Relaxed structures from a DFT study of Al on Ge's site next to N on Ge's site in Ge (Fd-3m)

They can include metastable forms and reference structures, such as a clean host or a free molecule. Learned potentials proposed many of the starting structures, and made any amorphous part.

A periodic cell (AlGe214N, charge -1, net moment 1 μB), relaxed in HSE06:
216
Lattice="-16.9712 0.0001 0 -0.0001 16.9732 0 0 0 -16.9735" pbc="T T T"
N -2.352 9.557 -16.498
Ge -16.269 0.712 -16.269
Ge -10.599 0.704 -16.273
Ge -4.95 0.72 -16.273
Ge -13.43 3.532 -16.265
Ge -7.736 3.586 -16.277
Ge -2.12 3.562 -16.266
Ge -10.605 6.374 -16.271
Ge -4.809 6.509 -16.28
Ge -13.453 9.191 -16.268
Ge -7.757 9.203 -16.277
Ge -16.366 11.947 -16.25
Ge -10.612 12.021 -16.271
Ge -4.949 12.012 -16.321
Ge -13.474 14.819 -16.271
Ge -7.77 14.844 -16.279
Ge -2.133 14.853 -16.278
Ge -16.272 6.344 -16.249
Ge -3.374 10.511 -15.155
Ge -12.012 2.118 -14.853
Ge -6.364 2.133 -14.855
Ge -0.713 2.131 -14.859
Ge -9.187 4.96 -14.856
Ge -3.554 4.965 -14.851
Ge -12.026 7.782 -14.856
Ge -6.36 7.753 -14.868
Ge -0.76 7.787 -14.905
Ge -9.188 10.604 -14.866
Ge -12.033 13.429 -14.857
Ge -6.347 13.42 -14.87
Ge -0.706 13.457 -14.851
Ge -14.853 16.269 -14.857
Ge -9.186 16.257 -14.858
Ge -3.538 16.272 -14.86
Ge -14.843 4.94 -14.839
Ge -14.877 10.59 -14.847
Ge -4.845 9.176 -13.578
Ge -16.284 9.149 -13.458
Ge -2.105 11.947 -13.54
Ge -7.765 12.015 -13.455
Ge -4.946 14.843 -13.454
Ge -13.429 0.702 -13.441
Ge -7.775 0.706 -13.447
Ge -2.123 0.712 -13.443
Ge -16.259 3.525 -13.433
Ge -10.597 3.537 -13.442
Ge -4.945 3.538 -13.439
Ge -2.103 6.344 -13.446
Ge -13.428 6.359 -13.435
Ge -7.782 6.376 -13.437
Ge -10.607 9.197 -13.445
Ge -13.453 12.015 -13.447
Ge -10.608 14.842 -13.447
Ge -16.263 14.863 -13.437
Ge -3.52 7.773 -12.057
Ge -6.285 10.594 -12.11
Ge -0.702 10.59 -12.051
Ge -3.528 13.379 -12.091
Ge -14.845 2.112 -12.019
Ge -9.185 2.121 -12.025
Ge -3.536 2.124 -12.023
Ge -12.01 4.949 -12.02
Ge -0.694 4.94 -12.016
Ge -6.364 4.954 -12.03
Ge -14.851 7.765 -12.025
Ge -9.193 7.784 -12.026
Ge -12.03 10.606 -12.032
Ge -14.854 13.437 -12.028
Ge -9.186 13.427 -12.034
Ge -12.017 16.259 -12.025
Ge -6.358 16.262 -12.032
Ge -0.711 16.269 -12.026
Ge -7.737 9.2 -10.657
Ge -16.267 0.703 -10.603
Ge -10.606 0.708 -10.613
Ge -4.948 0.707 -10.614
Ge -13.434 3.537 -10.607
Ge -7.773 3.541 -10.61
Ge -2.119 3.532 -10.603
Ge -16.261 6.359 -10.602
Ge -10.6 6.37 -10.603
Ge -4.945 6.376 -10.628
Ge -13.438 9.189 -10.612
Ge -2.123 9.191 -10.627
Ge -16.273 12.015 -10.626
Ge -10.61 12.019 -10.62
Ge -4.943 12.013 -10.633
Ge -13.437 14.847 -10.611
Ge -2.126 14.819 -10.648
Ge -7.78 14.852 -10.62
Ge -12.019 2.122 -9.193
Ge -6.358 2.126 -9.194
Ge -0.707 2.117 -9.185
Ge -14.846 4.949 -9.183
Ge -9.184 4.954 -9.189
Ge -3.534 4.962 -9.203
Ge -12.018 7.781 -9.192
Ge -6.358 7.784 -9.206
Ge -0.711 7.782 -9.2
Ge -14.858 10.606 -9.203
Ge -9.178 10.605 -9.222
Ge -3.534 10.605 -9.206
Ge -12.023 13.432 -9.196
Ge -6.362 13.434 -9.214
Ge -0.712 13.429 -9.207
Ge -14.852 16.259 -9.19
Ge -9.192 16.267 -9.198
Ge -3.532 16.255 -9.216
Ge -13.439 0.708 -7.779
Ge -7.779 0.714 -7.784
Ge -2.127 0.704 -7.773
Ge -16.268 3.537 -7.77
Ge -10.605 3.541 -7.778
Ge -4.947 3.551 -7.78
Ge -13.429 6.37 -7.773
Ge -7.77 6.375 -7.776
Ge -2.125 6.374 -7.778
Ge -16.271 9.197 -7.78
Ge -10.604 9.199 -7.777
Ge -4.949 9.197 -7.783
Ge -13.446 12.019 -7.783
Ge -7.783 12.025 -7.796
Ge -2.125 12.021 -7.785
Ge -16.273 14.842 -7.781
Ge -10.611 14.854 -7.785
Ge -4.953 14.858 -7.796
Ge -14.851 2.121 -6.358
Ge -9.19 2.129 -6.363
Ge -3.529 2.153 -6.352
Ge -12.015 4.954 -6.357
Ge -6.35 4.968 -6.352
Ge -0.711 4.96 -6.36
Ge -14.852 7.784 -6.366
Ge -9.184 7.789 -6.357
Ge -3.536 7.789 -6.357
Ge -12.049 10.605 -6.351
Ge -6.373 10.614 -6.377
Ge -0.721 10.604 -6.361
Ge -14.861 13.427 -6.359
Ge -9.199 13.439 -6.372
Ge -3.542 13.447 -6.382
Ge -12.025 16.267 -6.365
Ge -6.364 16.276 -6.372
Ge -0.713 16.257 -6.359
Ge -10.61 0.714 -4.952
Ge -4.953 0.73 -4.956
Ge -16.263 6.376 -4.955
Ge -10.622 12.025 -4.956
Ge -4.962 12.042 -4.977
Ge -13.446 14.852 -4.953
Ge -7.786 14.863 -4.959
Ge -16.273 0.706 -4.947
Ge -13.436 3.541 -4.945
Ge -7.777 3.551 -4.95
Ge -2.131 3.586 -4.909
Ge -10.603 6.375 -4.943
Ge -4.94 6.382 -4.922
Ge -13.483 9.2 -4.909
Ge -7.765 9.199 -4.938
Ge -2.132 9.203 -4.93
Ge -16.281 12.015 -4.938
Ge -2.133 14.844 -4.943
Ge -3.592 10.62 -3.551
Ge -12.021 2.127 -3.531
Ge -6.356 2.15 -3.528
Ge -0.71 2.133 -3.536
Ge -14.856 4.954 -3.537
Ge -9.179 4.968 -3.523
Ge -3.502 5.041 -3.451
Ge -12.032 7.784 -3.53
Ge -6.332 7.817 -3.504
Ge -0.723 7.753 -3.532
Ge -14.936 10.594 -3.458
Ge -9.204 10.614 -3.545
Ge -12.04 13.434 -3.534
Ge -6.377 13.447 -3.549
Ge -0.725 13.42 -3.519
Ge -14.859 16.262 -3.531
Ge -9.199 16.276 -3.536
Ge -3.541 16.285 -3.547
Ge -13.44 0.707 -2.12
Ge -7.783 0.73 -2.125
Ge -2.127 0.72 -2.123
Ge -16.265 3.538 -2.117
Ge -10.607 3.551 -2.119
Ge -4.939 3.575 -2.112
Ge -13.454 6.376 -2.117
Ge -7.749 6.382 -2.113
Ge -10.61 9.197 -2.121
Ge -4.892 9.185 -2.064
Ge -13.46 12.014 -2.115
Ge -7.805 12.042 -2.135
Ge -2.175 12.012 -2.121
Ge -16.28 14.843 -2.119
Ge -10.623 14.858 -2.125
Ge -4.971 14.882 -2.143
Ge -2.134 6.509 -1.982
Ge -16.404 9.176 -2.018
Ge -6.378 10.62 -0.764
Ge -14.85 2.124 -0.709
Ge -3.533 2.141 -0.705
Ge -9.179 2.153 -0.701
Ge -12.029 4.962 -0.706
Ge -6.278 5.041 -0.674
Ge -0.706 4.965 -0.727
Ge -14.883 7.773 -0.692
Ge -9.184 7.789 -0.709
Ge -12.032 10.605 -0.707
Ge -14.917 13.379 -0.7
Ge -9.209 13.447 -0.714
Ge -3.565 13.468 -0.737
Ge -12.042 16.255 -0.704
Ge -6.374 16.285 -0.713
Ge -0.715 16.272 -0.711
Al -3.281 8.176 -0.453
Ge -1.009 10.511 -0.547
